DFT results

[DFT-PBEsol] WS2, sheet: lowest zone-center optical phonon frequency (negative if imaginary) = 289.9 cm^-1
[DFT-r2SCAN] Ta2WN3 in #155: single-crystal elastic constant C33 = 797.3 GPa, single-crystal elastic constant C44 = 186.2 GPa, VRH Poisson's ratio = 0.256, longitudinal acoustic velocity (polycrystalline average) = 6.559 km s⁻¹, polycrystalline transverse sound velocity = 3.756 km s⁻¹, Debye temperature ΘD from the average sound velocity = 566.3 K
[DFT (LDA)] WMoTe4 in P-6m2, +1.6% biaxial strain in the (0001) plane, other dimensions held: energy relative to the unstrained structure = 6.021 meV per atom, mean in-plane stress σ∥ (positive = tensile) = 2.663 GPa
[HSE06@PBE] Mg3PAs in #25, +1% biaxial strain parallel to (001): calculated lowest direct bandgap = 1.943 eV
[DFT (LDA)] TaWN2 in #187: average DOS within approximately ±0.2 eV of the Fermi level = 0.399 states/eV per atom, average vF = 5.637 10⁵ m/s
[GFN1-xTB (tight binding)] Ti5CN4 in C2/m: volume = 9 Å³ per atom
[DFT-PBE] Ir2Pd in #139, ε_[001] = -3%, uniaxial: lowest zone-center optical phonon frequency (negative if imaginary) = 130.5 cm^-1
[B3LYP] ordered Sc0.25Al0.75N in #8: calculated bandgap = 5.6 eV
[SevenNet-0 (machine-learned potential)] ordered BeTe0.5Se0.5 in #115: formation enthalpy = -0.6 eV atom⁻¹
[PET-MAD-S 1.6 (machine-learned potential)] VTiGeSi3 in #5: Hill-averaged shear modulus GH = 119.6 GPa, isotropic Young's modulus in the Voigt–Reuss–Hill (VRH) scheme = 281.1 GPa
[DFT-PBEsol] NaScO2 in I41/amd: lowest zone-center optical phonon frequency (negative if imaginary) = 119.5 cm^-1, one-third of the trace of the high-frequency dielectric tensor = 4.218, orientationally averaged refractive index in the long-wavelength limit = 2.054, refractive index difference ne − no = 0.013
[DFT-r2SCAN] HfMo2N3 in #12, ε_[010] = -0.8%, uniaxial: average DOS within approximately ±0.4 eV of the Fermi level = 0.343 states/eV per atom, energy relative to the unstrained structure = 0.926 meV per atom, longitudinal stress in uniaxial tension (+) or compression (−) = -3.324 GPa